Simulation summary

Formula; Space group; System; Theory; Result; measured
NaNCO; R3m, rhombohedral; -; HSE06; "a-axis lattice constant 3.647 Å; unit cell dimension c 15.10 Å; calculated density 1.862 g/cm^3; ⟨d_NN⟩ 1.510 Å"; a = 3.576, c = 15.1 Å, density 1.937 g/cm³ (F5_1 type)
CaS3; Aea2; -; r2SCAN; "a-axis lattice constant 6.722 Å; b-axis length 7.790 Å; unit cell dimension c 6.842 Å; calculated density 2.526 g/cm^3; ⟨d_NN⟩ 2.275 Å; shortest S–X distance (X in the first shell) 2.072 Å"; -
NaY2AgSe4; P2/m, monoclinic; -2% uniaxial strain along [010]; HSE06; "a-axis lattice constant 7.226 Å; b-axis length 4.045 Å; unit cell dimension c 7.172 Å; calculated density 5.247 g/cm^3; ⟨d_NN⟩ 2.877 Å; shortest Se–X distance (X in the first shell) 2.843 Å"; -
SrCaBi2O6; R3, rhombohedral; -; r2SCAN; "a-axis lattice constant 6.027 Å; unit cell dimension c 14.54 Å; calculated density 6.987 g/cm^3; ⟨d_NN⟩ 2.185 Å; shortest Sr–X distance (X in the first shell) 2.495 Å; longest Sr–X distance (X = first-shell neighbor) 2.737 Å"; -
Na2CdSiSe4; I-42m; -; r2SCAN; "a-axis lattice constant 7.564 Å; unit cell dimension c 6.707 Å; calculated density 4.347 g/cm^3; ⟨d_NN⟩ 2.553 Å"; -
Ni8Sn; I4/mmm, tetragonal; -1.5% biaxial strain in the (001) plane; r2SCAN; "a-axis lattice constant 7.459 Å; unit cell dimension c 3.654 Å; calculated density 9.610 g/cm^3; ⟨d_NN⟩ 2.420 Å; shortest Ni–X distance (X in the first shell) 2.370 Å; longest Ni–X distance (X = first-shell neighbor) 2.584 Å"; -
InGaPAs; P2221, orthorhombic; -; HSE06; "a-axis lattice constant 5.775 Å; b-axis length 5.819 Å; unit cell dimension c 5.771 Å; calculated density 4.974 g/cm^3; ⟨d_NN⟩ 2.461 Å; mean As–neighbor distance (4 nearest neighbors) 2.536 Å"; -
MgLaYAl; F-43m, cubic; -; PBEsol; "a-axis lattice constant 7.465 Å; calculated density 4.456 g/cm^3; ⟨d_NN⟩ 3.232 Å"; -
SiGe; Fmmm; -; r2SCAN; "a-axis lattice constant 3.916 Å; b-axis length 9.496 Å; unit cell dimension c 9.708 Å; calculated density 3.706 g/cm^3; ⟨d_NN⟩ 2.390 Å; shortest Si–X distance (X in the first shell) 2.354 Å"; -
Y3Ru2In; P4/mmm, tetragonal; -; r2SCAN; "a-axis lattice constant 3.461 Å; unit cell dimension c 11.00 Å; calculated density 7.357 g/cm^3; ⟨d_NN⟩ 2.988 Å; mean Y–neighbor distance (13 nearest neighbors) 3.200 Å"; -
Cd2Zn3Se3Te2; R3m; -0.5% biaxial strain in the (11-20) plane; r2SCAN; "a-axis lattice constant 4.241 Å; unit cell dimension c 52.32 Å; calculated density 5.556 g/cm^3; ⟨d_NN⟩ 2.548 Å; shortest Te–X distance (X in the first shell) 2.616 Å; longest Te–X distance (X = first-shell neighbor) 2.789 Å"; -
KAuC2; P42/mmc, tetragonal; -; r2SCAN; "a-axis lattice constant 5.151 Å; unit cell dimension c 7.440 Å; calculated density 4.376 g/cm^3; ⟨d_NN⟩ 1.917 Å; shortest C–X distance (X in the first shell) 1.238 Å; longest C–X distance (X = first-shell neighbor) 1.238 Å"; -
SnGeO4; Pnc2, orthorhombic; -; r2SCAN; "a-axis lattice constant 4.994 Å; b-axis length 4.553 Å; unit cell dimension c 5.536 Å; calculated density 6.736 g/cm^3; ⟨d_NN⟩ 1.889 Å"; -
Cu2STe; P-4m2, tetragonal; -; r2SCAN; "a-axis lattice constant 3.810 Å; unit cell dimension c 5.689 Å; calculated density 5.765 g/cm^3; ⟨d_NN⟩ 2.308 Å; shortest S–X distance (X in the first shell) 2.228 Å; longest S–X distance (X = first-shell neighbor) 2.228 Å"; -
hexagonal close-packed Rh; -; at 8 GPa; r2SCAN; "a-axis lattice constant 2.679 Å; unit cell dimension c 4.313 Å; calculated density 12.75 g/cm^3; ⟨d_NN⟩ 2.654 Å; shortest Rh–X distance (X in the first shell) 2.654 Å; longest Rh–X distance (X = first-shell neighbor) 2.679 Å"; Rh (fcc, Fm-3m) at ambient pressure: density 12.43 g/cm³ (298 K)
Mg3ZnO4; P3m1, trigonal; -1% uniaxial strain along [0001]; r2SCAN; "a-axis lattice constant 3.248 Å; unit cell dimension c 10.30 Å; calculated density 3.567 g/cm^3; ⟨d_NN⟩ 1.967 Å; shortest O–X distance (X in the first shell) 1.960 Å; longest O–X distance (X = first-shell neighbor) 1.983 Å"; -
HfPdAgAl; F-43m, cubic; at 5 GPa; r2SCAN; "a-axis lattice constant 6.400 Å; calculated density 10.63 g/cm^3; ⟨d_NN⟩ 2.771 Å; shortest Hf–X distance (X in the first shell) 2.771 Å; longest Hf–X distance (X = first-shell neighbor) 2.771 Å; volume change -3.045 %"; -
MgSiO3 post-perovskite; Cmcm; -; r2SCAN+D3(BJ); "a-axis lattice constant 2.676 Å; b-axis length 9.039 Å; unit cell dimension c 6.627 Å; calculated density 4.160 g/cm^3; ⟨d_NN⟩ 1.838 Å; shortest Mg nearest-neighbor distance 2.021 Å"; MgSiO3 (enstatite, Pbca): density 3.19 g/cm³ (initial density before shock)
Ga5Al2P3Sb4; R3m, rhombohedral; +3% biaxial strain in the (0001) plane; r2SCAN; "a-axis lattice constant 4.266 Å; unit cell dimension c 70.15 Å; calculated density 4.427 g/cm^3; ⟨d_NN⟩ 2.507 Å; shortest Ga–X distance (X in the first shell) 2.376 Å; longest Ga–X distance (X = first-shell neighbor) 2.656 Å"; -
PdGaO2; P63/mmc, hexagonal; -; r2SCAN; "a-axis lattice constant 2.928 Å; unit cell dimension c 12.15 Å; calculated density 7.663 g/cm^3; ⟨d_NN⟩ 1.984 Å"; -
LaLuZrGa2; I-4m2, tetragonal; -; r2SCAN; "a-axis lattice constant 4.474 Å; unit cell dimension c 12.43 Å; calculated density 7.268 g/cm^3; ⟨d_NN⟩ 2.848 Å; shortest Lu–X distance (X in the first shell) 2.903 Å; longest Lu–X distance (X = first-shell neighbor) 3.164 Å"; -
PtPd; Pmmn, orthorhombic; -; r2SCAN; "a-axis lattice constant 2.754 Å; b-axis length 3.931 Å; unit cell dimension c 5.568 Å; calculated density 16.61 g/cm^3; ⟨d_NN⟩ 2.754 Å"; -
NaTlS2; R-3m, rhombohedral; -; r2SCAN; "a-axis lattice constant 3.921 Å; unit cell dimension c 19.98 Å; calculated density 5.459 g/cm^3; ⟨d_NN⟩ 2.770 Å"; -
BaCaCdS3; Cmcm, orthorhombic; -; r2SCAN; "a-axis lattice constant 4.216 Å; b-axis length 13.94 Å; unit cell dimension c 10.64 Å; calculated density 4.098 g/cm^3; ⟨d_NN⟩ 2.685 Å"; -